DFT results

[scalar-relativistic r²SCAN] pair of neutral H and La atoms in vacuum, lowest-energy state found, with respect to the isolated atoms (remark: not checked against measurements; r2SCAN's free La atom has a configuration that isn't the lowest in CCSD(T)): interaction energy (0.45 Å apart) = 189.3 eV, interaction energy (0.5 Å apart) = 145.0 eV, interaction energy (0.6 Å apart) = 88.10 eV, interaction energy (0.7 Å apart) = 54.42 eV, interaction energy (0.8 Å apart) = 33.78 eV, interaction energy (0.9 Å apart) = 20.97 eV
[CCSD(T)//ωB97X-D3(BJ)] gas-phase reaction e + As(SH)3 → SH⁺ + As(SH)2 + 2e (remark: not checked against measurements): thermochemical threshold energy at 0 K = 12.77 eV
[harmonic transition-state theory on optB88-vdW//rev-vdW-DF2] reaction Ni(CH2CHCH2)(Cp)* → Ni(Cp)* + CH2CHCH2* on Ni/Si-terminated NiSi(111) (remark: the same calculation in rev-vdW-DF2 missed its lab check on barriers): log10 of the forward rate constant in s⁻¹ (200 °C) = 8.7, log10 of the forward rate constant in s⁻¹ (300 °C) = 9.6, log10 of the forward rate constant in s⁻¹ (400 °C) = 10.2, log10 of the backward rate constant in s⁻¹ (300 °C, per site at unit coverages) = -11.9, log10 of the reaction probability per collision from the gas (300 °C) = 0.0
[optB88-vdW//PBE0-D3(BJ)] gas-phase reaction Al(N(CH3)2)2Cp → Al(CH3NCH2)Cp + HN(CH3)2 (remark: not checked against measurements): reaction enthalpy at 298 K = 239.4 kJ/mol
[r2SCAN] amorphous In-Ga-Zn-O (In:Ga:Zn = 1:1:4), O atom (bonded to 1 In and 3 Zn; 3.90 Å from the defect) at interstitial H (charge -1; as H on metal; nearest metals In at 1.8 Å, In at 2.0 Å, Zn at 3.0 Å, Zn at 3.0 Å and Zn at 3.2 Å) (remark: such values missed their lab check; a learned potential made the glass; usually not the lowest form at this charge; includes a lasting rearrangement of the glass): quadrupole coupling C_Q of ¹⁷O = 2.52 MHz, field-gradient asymmetry η = 0.64
[r²SCAN+rVV10] Sn substituting for S in free-standing monolayer 1T-HfS2 (remark: depends on the cell's size; a carrier spreads over the cell; a lower bound, as the guest's own compounds aren't counted; not checked against measurements): formation energy when neutral (Hf-rich, with Sn from α-Sn) = 1.84 eV, formation energy when neutral (S-rich, with Sn from α-Sn) = 4.45 eV
[DLPNO-CCSD(T)/CBS//B3LYP-D4 plus ωB97M-V/SMD solvation] the aqueous cleavage of the Si-H bond of Si(OSiH3)(SiH3)2-H (a cluster model of silicon's native oxide) by OH⁻, 3 further explicit waters, etchant at 1 mol/L, associative path (remark: this method missed its lab check): Gibbs energy of the reactant complex relative to the separated reactants (25 °C) = 38.9 kJ/mol, Gibbs energy of the intermediate relative to the separated reactants (adduct, 25 °C) = 14.7 kJ/mol, Gibbs energy of the second transition state relative to the separated reactants (Si-H breaks and 2 H transfers, 25 °C) = 48.2 kJ/mol, Gibbs energy of the product complex relative to the separated reactants (25 °C) = -93.1 kJ/mol
[rev-vdW-DF2] H atom at an interstitial site inside a suspended 1T-ZrS2 monolayer (remark: depends on the cell's size; the same atoms are lower as another defect; not checked against measurements): binding energy of the free neutral atom to the sheet (positive if bound) = 0.93 eV
[rev-vdW-DF2] PtSi(011) (Si termination, axes b < a < c) with an OH adlayer, periodic surface cell of 1.58 square nanometres (remark: the surface itself rearranges; lies above a mixture of thinner and denser layers in rev-vdW-DF2): work function (7.6 per nm²) = 4.66 eV, mean Bader charge per adsorbate (7.6 per nm²) = -0.79 e, work function (10.1 per nm²) = 4.88 eV, mean Bader charge per adsorbate (10.1 per nm²) = -0.79 e
[PBEsol] Rh on Ru(0001) in pseudomorphic registry (remark: the same calculation in r2SCAN+rVV10 missed its lab check on wetting): energy per atom to add monolayer 1 from the unstrained bulk metal (negative if it wets) = -0.30 eV, energy per atom to add monolayer 2 from the unstrained bulk metal = 0.07 eV, energy per atom to add monolayer 3 from the unstrained bulk metal = 0.04 eV, change in surface energy from the first monolayer, against the bulk metal = -0.76 J/m², binding energy per atom of the first monolayer against free atoms (positive if bound) = 6.97 eV, energy per atom to bury the first monolayer under the substrate's top layer = 0.44 eV
[r2SCAN] interstitial O in amorphous In-Ga-Zn oxide (In:Ga:Zn = 2:1:2), at a site where it rests at charge 0 as a peroxide ion, with O bonded to Ga at 1.93 Å, In at 2.32 Å, In at 2.50 Å, and O bonded to Ga at 1.99 Å, Zn at 2.05 Å (remark: a learned potential made the glass; not checked against measurements, and a related check on crystals missed; a single hole may be bound too weakly; one site in one model; includes a lasting rearrangement of the glass): effective correlation energy U = -0.30 eV
[scalar-relativistic PBE0] an isolated pair of neutral Ga and Rb atoms, lowest electronic state found, head-on collision, by centre-of-mass energy (remark: not checked against measurements): distance of closest approach (at 1000 eV) = 0.607 Å, distance of closest approach (at 3000 eV) = 0.4223 Å
[transition-state theory on optB88-vdW//r²SCAN+rVV10] bare Ru(0001) slab, reaction [C3H7O]* + Hf(NMe2)4 → NMe2* + [C3H7O]Hf(NMe2)3 (Hf(NMe2)4 = tetrakis(dimethylamido)hafnium) at a full inhibitor layer of isopropanol (bound by iPrOH → C3H7O* + ½ H2; 3.8 per nm²), less one molecule per cell,, supercell area 1.57 nm², p_gas = 10 Pa (remark: not checked against measurements; from a constrained structure, not a true saddle; the top may be a constrained point on the way into the layer; with estimated vibrations): log10 of the net rate per site in s⁻¹, ignoring competing reactions (150 °C) = -3.3, log10 of the net rate per site in s⁻¹, ignoring competing reactions (250 °C) = -3.9, log10 of the net rate per site in s⁻¹, ignoring competing reactions (350 °C) = -4.3
[HSE06 on r²SCAN geometries] amorphous InGaZnO4 (cooled at 3 K/ps), O atom (bonded to 2 Ga and 1 Zn; to 1 In, 2 Ga and 1 Zn without the defect; 3.90 Å from the defect) at interstitial H (charge -1; as a hydroxyl; nearest metals Zn at 2.3 Å, Zn at 2.6 Å, Zn at 2.6 Å, In at 2.7 Å and Zn at 2.9 Å) (remark: such values missed their lab check; a learned potential made the glass; metals trap two of the electrons, and in HSE06 such forms are almost never as stable as charge +1; includes a lasting rearrangement of the glass): quadrupole coupling C_Q of ¹⁷O = 5.40 MHz
[HSE06 (partly with r²SCAN force constants) + T-matrix and Boltzmann transport] diamond-cubic germanium in Fd-3m, No. 227, Cr_Ge center, defect density 1e20 cm-3, -1 charge state, 3 unpaired spins, electron-phonon scattering not included (remark: the same calculation in r2SCAN missed its lab check on dopants that give free carriers; leaves out scattering by the defect's spin or reorientation; from a small supercell, whose images affect the defect strongly): lattice thermal conductivity at 200 K = 25.6 W/(m K), lattice thermal conductivity at 400 K = 17.4 W/(m K), lattice thermal conductivity at 600 K = 13.3 W/(m K)
[harmonic transition-state theory on RPBE//rev-vdW-DF2] the reaction CH2C(O)CHNCH2O* → CH2C(O)CHNCHO* + H* on Cu(111): log10 of the forward rate constant in s⁻¹ (200 °C) = 1.7, log10 of the forward rate constant in s⁻¹ (300 °C) = 3.6, log10 of the forward rate constant in s⁻¹ (400 °C) = 5.0, log10 of the backward rate constant in s⁻¹ (300 °C, per site at unit coverages) = 3.9
[ωB97M-V//ωB97X-D3(BJ)] gas-phase fragmentation of SiF2(OH)2⁺ to F⁺ and neutral SiF(OH)2 (remark: not checked against measurements): dissociation energy at 0 K = 12.53 eV
[PBEsol] bcc Mo(110) / 4 atomic planes of fcc Ir(111) / bcc Mo(110) junction, bottom layer first, near-coincidence cell with 14, 15 and 14 surface unit cells, strain no more than 1.5%, twist angles between neighbouring crystals' close-packed directions θ1 = 11°, θ2 = 11° (remark: the same calculation in r2SCAN missed its lab check; an idealized interface): work of adhesion (between the Ir and the upper Mo) = 5.39 J/m²
[ωB97M-V//ωB97X-D3(BJ)] gas-phase dissociative ionization e⁻ + Hf(OMe)4 → Hf(OMe)3 + OCH3⁺ (rearranged) + 2 e⁻ (remark: not checked against measurements): thermochemical threshold energy at 0 K = 12.26 eV
[r2SCAN] amorphous In-Ga-Zn-O (In:Ga:Zn = 3:1:2), O atom (bonded to 3 In; 2.97 Å from the defect) at an O vacancy (charge +2; the missing O was bonded to 3 In and 1 Zn; nearest metals Zn at 1.9 Å, In at 1.9 Å, In at 2.6 Å, In at 2.9 Å and In at 3.0 Å) (remark: such values missed their lab check; a learned potential made the glass): quadrupole coupling C_Q of ¹⁷O = 5.56 MHz, field-gradient asymmetry η = 0.46
[HSE06-D3//r²SCAN+rVV10] CHF3 adsorbed on Si(100)-(2×1), with one Cl on each dimer atom, coverage 0.85 per nm², intact (remark: not checked against measurements): adsorption energy (negative if bound) = -0.15 eV
[r²SCAN+rVV10] single Mo adatom on Mo(110) under 3% biaxial tensile strain: distance to the nearest Mo atom (at its lowest site) = 2.38 Å, height above the clean surface's outermost atom (at its lowest site) = 1.76 Å, Bader charge (at its lowest site) = -0.15 e, magnitude of its Hirshfeld spin moment (at its lowest site) = 0.00 μB
[harmonic transition-state theory on optB88-vdW//rev-vdW-DF2] the reaction CHOH* → COH* + H* on Ru/Si-terminated CsCl-type RuSi(110) (remark: the same calculation in rev-vdW-DF2 missed its lab check on barriers): log10 of the forward rate constant in s⁻¹ (200 °C) = 6.1, log10 of the forward rate constant in s⁻¹ (300 °C) = 7.2, log10 of the forward rate constant in s⁻¹ (400 °C) = 8.0, log10 of the backward rate constant in s⁻¹ (300 °C, per site at unit coverages) = 7.9
[r²SCAN+rVV10] monoclinic P21/c Hf0.5Zr0.5O2, εxx = εyy = +3% referred to the polar phase's (011) plane, this phase's own lowest-energy orientation, one SQS realization, Hf16Zr16O64: density = 8.279 g/cm³, effective polar phonon frequency = 332 cm-1
[rev-vdW-DF2] BH3 adsorbed on Ni(111): zero-point energy change on adsorption = 0.04 eV, net Bader charge on the adsorbate = -0.27 e, work function change on adsorption (one adsorbate per 0.85 nm²) = -0.15 eV, highest harmonic wavenumber of the adsorbate = 2022 cm-1
[ωB97X-D3(BJ)] gaseous HfCl3(OH), name: trichloro(hydroxo)hafnium: Hf-Cl distance (center to ligand) = 2.334 Å, Hf-O distance = 1.886 Å, Cl-Hf-Cl angle = 110 degrees, Cl-Hf-O angle = 109 degrees
[HSE06] N_Se defect in freestanding single-layer 2H-WSe2 at +2% biaxial strain (remark: such sites, shapes and spins missed their lab check): net spin moment (charge -1) = 0.0 μB, distance from the N atom to its nearest neighbour, W (charge -1) = 2.01 Å, Bader charge of the N atom (charge -1) = -1.34 e
[r2SCAN] hafnium nitride in Fm-3m, No. 225, under uniaxial tension along [100], all other stress components relaxed: transverse strain (along [010], at 1% tensile strain) = -0.2 %, transverse strain (along [010], at 2.5% tensile strain) = -0.4 %, transverse strain (along [010], at 5% tensile strain) = -0.7 %, transverse strain (along [010], at 7.5% tensile strain) = -1.0 %
[r²SCAN-D4/SMD//B3LYP-D4] HF2⁻-induced splitting of the Hf–N bond in the oxidized hafnium nitride surface model Hf(OH)3-NH2 under aqueous conditions, 3 additional explicit waters, etchant concentration 1 mol/L, via initial coordination of the entering group to the metal (remark: this method missed its lab check; includes the metal's uptake of water; the metal may hold too few waters): Gibbs energy of the product complex relative to the separated reactants (25 °C) = -179.0 kJ/mol
[HSE06] polar orthorhombic (Pca21) ZrO2 with Mg on 3.12% of the cation sites and Nb on 6.25% of the cation sites, zero stress, single Zr29Nb2MgO64 SQS, single domain, axis 1 ∥ long axis, axis 3 ∥ P (fluorite reference) (remark: not checked against measurements): piezoelectric constant e33 = -1.51 C/m², piezoelectric constant e31 = -2.46 C/m², piezoelectric constant e32 = -1.94 C/m², piezoelectric constant e15 = -0.39 C/m², piezoelectric constant e24 = 0.68 C/m²
[r2SCAN] anatase titanium dioxide, Al_Ti center, net charge -1 e (remark: such values missed their lab check): initial-state O 1s binding-energy shift from the perfect crystal (mean over 6 atoms 1.9 Å from the defect's centre) = -0.36 eV, initial-state O 1s binding-energy shift from the perfect crystal (one atom 3.9 Å from the defect's centre) = -0.07 eV
[r²SCAN+rVV10] In(CH3)3/Ti(0001) (clean surface), molecular adsorption, coverage 0.84 nm⁻² (remark: this method missed its lab check; partly dissociated, with a bond stretched by over 18%; may include a change of the slab's magnetic state; the slab's magnetism is unchecked; the slab's magnetism is probably much exaggerated; at best metastable, as a reacted form is lower in r2SCAN+rVV10): adsorption energy (negative if bound) = -2.39 eV